Task: estimate the r²SCAN result for Al3B4N5As2 (space group Imm2).
Answer: volume 9.9 Å³/atom

Q: What does PBEsol give for Ga4Co3Pt (space group R3) (spins ferromagnetic)?
A: The volume is 12.7 Å³/atom.